First-principles data

r2SCAN+rVV10 run on bare Si(100), with buckled dimers (p(2×2)), reaction Hf(NEtMe)4 → Hf(NEtMe)3* + NEtMe* (dissociative adsorption), 1.18 nm² cell (remark: this method missed its lab check on barriers; a higher saddle may lie on the way; a lower path may exist; crowded by its periodic images; other bonds change too; the saddle may be that of another motion) finished: activation energy of the reverse reaction = 1.42 eV